Zr3CN in R3c, -1% biaxial strain in the (10-10) plane / DFT (PBE) / lattice constant c 15.79 Å / density 6.716 g/cm³ / mean distance to the nearest neighbour 2.269 Å / shortest distance from C to its first shell of neighbours 2.282 Å / longest distance from C to its first shell of neighbours 2.340 Å / strain normal to the (10-10) plane 0.832 %
AlY<sub>2</sub>InN<sub>4</sub> in P-4m2, uniaxial strain ε = +1% along [100] / DFT (PBE) / lattice constant c 8.655 Å / density 5.123 g/cm³ / mean distance to the nearest neighbour 2.137 Å / shortest distance from Al to its first shell of neighbours 1.958 Å / longest distance from Al to its first shell of neighbours 1.975 Å / mean transverse strain -0.498 %
GaIn<sub>3</sub>O<sub>6</sub> in R3, biaxial ε<sub>∥</sub> = -0.8%, (10-10) plane / DFT (PBEsol) / lattice constant c 14.12 Å / density 7.154 g/cm³ / mean distance to the nearest neighbour 2.042 Å / shortest distance from In to its first shell of neighbours 2.100 Å / longest distance from In to its first shell of neighbours 2.284 Å / strain normal to the (10-10) plane 0.740 %
BAs in P63/mmc / rev-vdW-DF2 (remark: doubtful) / lattice constant c 7.327 Å